Calculated properties

bare Ni(111) substrate, ordered monolayer of the alcohol C10H5F17O (R-OH → RO* + ½ H2, R = 1H,1H,2H,2H-perfluorodecyl), 2.4 molecules per nm², 1 per cell by optB88-vdW on rev-vdW-DF2 geometries (remark: not checked against measurements; uncertain by about 0.2 μB) → adsorption-induced change in the spin magnetic moment of the ferromagnetic slab 0.0 μB per molecule
bare Co(0001) substrate, ordered monolayer of the carboxylic acid C12H25NO2 (R-COOH → RCOO* + ½ H2, R = 11-aminoundecyl), 5.44 molecules per nm², 2 per cell by rev-vdW-DF2 (remark: not checked against measurements; uncertain by about 0.2 μB) → adsorption-induced change in the spin magnetic moment of the ferromagnetic slab 0.0 μB per molecule